Simulation summary

- polar dissociation of an isolated Zr(OH)<sub>3</sub> molecule to Zr(OH)<sub>2</sub>⁺ and OH⁻ by electron impact: CCSD(T)//ωB97X-D3(BJ) (remark: not checked against measurements) thermodynamic energy threshold E<sub>thr</sub> at 0 K 10.16 eV
- gas-phase ion-pair formation e⁻ + ZnMe2(NCMe) → ZnMe(NCMe)⁺ + CH3⁻ + e⁻, NCMe: acetonitrile: ωB97M-V//ωB97X-D3(BJ) (remark: not checked against measurements) thermodynamic energy threshold E<sub>thr</sub> at 0 K 7.88 eV
- gas-phase ion-pair formation e⁻ + SiF2(OtBu) → SiF(OtBu)⁺ + F⁻ + e⁻: B2GP-PLYP-D3(BJ)//ωB97X-D3(BJ) (remark: not checked against measurements) thermodynamic energy threshold E<sub>thr</sub> at 0 K 10.13 eV
- the gas-phase ion-pair formation e⁻ + CHF2 → CF2⁺ + H⁻ + e⁻: CCSD(T)//ωB97X-D3(BJ) (remark: not checked against measurements) thermodynamic energy threshold E<sub>thr</sub> at 0 K 13.35 eV
- gas-phase DEA reaction GeH<sub>2</sub>Br<sub>2</sub> + e⁻ → GeHBr<sub>2</sub> + H⁻: CCSD(T)//ωB97X-D3(BJ) (remark: not checked against measurements) thermodynamic energy threshold E<sub>thr</sub> at 0 K 2.67 eV
- gas-phase dissociative ionization e⁻ + SiMe2(OEt)2 → SiMe2(OEt)⁺ + OEt + 2 e⁻: ωB97M-V//ωB97X-D3(BJ) (remark: not checked against measurements; a structure keeps a stray imaginary mode) thermodynamic energy threshold E<sub>thr</sub> at 0 K 10.95 eV
- polar dissociation of an isolated Sc(SiH<sub>3</sub>)Cl<sub>2</sub> molecule to ScCl<sub>2</sub>⁺ and SiH<sub>3</sub>⁻ by electron impact: B2GP-PLYP-D3(BJ)//ωB97X-D3(BJ) (remark: not checked against measurements) thermodynamic energy threshold E<sub>thr</sub> at 0 K 8.29 eV
- gas-phase reaction e + PtS<sub>2</sub> → PtS + S⁺ + 2e: ωB97M-V//ωB97X-D3(BJ) (remark: not checked against measurements; spin-contaminated) thermodynamic energy threshold E<sub>thr</sub> at 0 K 13.63 eV
- gas-phase DEA reaction BCl<sub>2</sub>Br + e⁻ → BClBr + Cl⁻: PBE0-D3(BJ)//ωB97X-D3(BJ) (remark: not checked against measurements) thermodynamic energy threshold E<sub>thr</sub> at 0 K 1.47 eV
- the gas-phase dissociative ionization e⁻ + Hf(MeCp)2Me(OMe) → Hf(MeCp)Me(OMe) + MeCp⁺ + 2 e⁻: B2GP-PLYP-D3(BJ)//ωB97X-D3(BJ) (remark: not checked against measurements; a ground state's spin is unsure) thermodynamic energy threshold E<sub>thr</sub> at 0 K 12.15 eV
- polar dissociation of an isolated WCl<sub>4</sub>(NH<sub>2</sub>) molecule to WCl<sub>4</sub>⁺ and NH<sub>2</sub>⁻ by electron impact: PBE0-D3(BJ)//ωB97X-D3(BJ) (remark: not checked against measurements) thermodynamic energy threshold E<sub>thr</sub> at 0 K 10.64 eV
- gas-phase DEA reaction YFCl<sub>2</sub> + e⁻ → YCl<sub>2</sub> + F⁻: PBE0-D3(BJ)//ωB97X-D3(BJ) (remark: not checked against measurements) thermodynamic energy threshold E<sub>thr</sub> at 0 K 3.41 eV